{"compound": "4H-SiC", "space_group": "P63mc", "system": "Li on Si's site, on the 2a site with 4 C neighbours at a mean 1.88 Å", "method": "r²SCAN with HSE06 band edges", "remark": "a further charge may be stable", "highest stable charge state [e]": 0.00, "lowest stable charge state [e]": -3}
{"compound": "trigonal Te", "space_group": "P3_121, no. 152", "system": "Mo at an interstitial site", "method": "HSE", "remark": "a lower state may be missing; a charge may not be stable; a further charge may be stable; this method missed its lab check", "highest stable charge state [e]": 2, "lowest stable charge state [e]": -2}
{"compound": "monoclinic ZrO2", "space_group": "P21/c", "system": "C on Zr's site", "method": "r²SCAN with HSE06 band edges", "remark": "a further charge may be stable", "highest stable charge state [e]": 0.00, "lowest stable charge state [e]": -2}
{"compound": "HfSiO4", "space_group": "I41/amd", "system": "H on O's site", "method": "DD-RSH-CAM", "remark": "the carriers may be the host's own; a further charge may be stable; this method missed its lab check", "highest stable charge state [e]": 1, "lowest stable charge state [e]": -1}